Task: estimate the r2SCAN result for MoMg2B6 in P6/mmm, No. 191.
Answer: computed band gap 0.0 eV

Q: What does r2SCAN give for RhFe2Ti in F-43m, No. 216?
A: The n(Ti 3d) per atom summed over filled states is 2.9, the E_F-referenced center of mass of the occupied Ti 3d partial DOS is -2.60 eV, the n(Fe 3d) per atom summed over filled states is 6.7, the E_F-referenced center of mass of the occupied Fe 3d partial DOS is -2.79 eV, the n(Rh 4d) per atom summed over filled states is 8.3 and the E_F-referenced center of mass of the occupied Rh 4d partial DOS is -3.64 eV.

Task: estimate the r2SCAN result for AlCoNb6 in Pm-3, No. 200.
Answer: volume-normalised absorption cross-section of a small spherical particle in water over 400–700 nm 11 μm²/μm³ and volume-normalised absorption cross-section of a small spherical particle in water over 700–1350 nm 2.8 μm²/μm³

Q: What does r2SCAN give for PuZn3P3 in Cmcm?
A: The minimum zinc–phosphorus bond distance d_min is 2.30 Å and the minimum plutonium–phosphorus bond distance d_min is 2.86 Å.

Task: estimate the r2SCAN+U+rVV10 result for FeAgBr5 in C2/c, No. 15.
Answer: maximum spin moment within an atomic sphere 3.84 μ_B and altermagnetic stabilisation energy, min E_other − min E_AM -19 meV per magnetic atom

Q: What does r2SCAN with spin–orbit coupling give for KRbHF in R3m, No. 160?
A: The r2SCAN+SOC band gap is 3.84 eV.

Q: What does r2SCAN+rVV10 give for C8H6Cl2HgN4 in P2/c, No. 13?
A: The Pugh's ratio B/G is 3.00, the longitudinal sound velocity is 3.13 km/s, the transverse speed of sound is 1.50 km/s, the average elastic wave velocity v_m is 1.69 km/s, the characteristic Debye temperature Θ is 222 K and the κ_L,min is 0.67 W/(m K).

Q: What does r2SCAN+rVV10 give for CdHgTe2 in Cm, No. 8?
A: The elastic shear modulus is 12.9 GPa, the tensile modulus is 35.1 GPa, the transverse contraction ratio is 0.36, the density ρ is 6.80 g/cm³, the bulk modulus is 42.6 GPa and the Ranganathan–Ostoja-Starzewski anisotropy index is 0.35.

Q: What does r2SCAN with spin–orbit coupling give for SnCs3F7 in P4/mbm, No. 127?
A: The VB spin splitting is 0.00 meV, the valence-band spin-splitting constant is 0.00 eV Å, the conduction band spin-splitting energy is 0.00 meV and the CB spin-splitting coefficient α is 0.00 eV Å.

Q: What does r2SCAN give for Yb2CdB2O6 in C2/m, No. 12?
A: The mean atoms-in-molecules (AIM) basin volume for Yb is 14.4 Å³, the mean atoms-in-molecules (AIM) basin volume for Cd is 13.9 Å³, the mean atoms-in-molecules (AIM) basin volume for B is 1.6 Å³ and the mean atoms-in-molecules (AIM) basin volume for O is 13.4 Å³.

Task: estimate the r2SCAN result for V3Mn3Se8 in R-3m, No. 166.
Answer: net magnetic moment μ 1.4 μB/atom

Q: What does r2SCAN+U give for Fe3PaB4O12 in P1, No. 1?
A: The average Bader charge of Fe is 1.70 e, the average Bader charge of Pa is 3.05 e, the average Bader charge of B is 2.42 e and the average Bader charge of O is -1.49 e.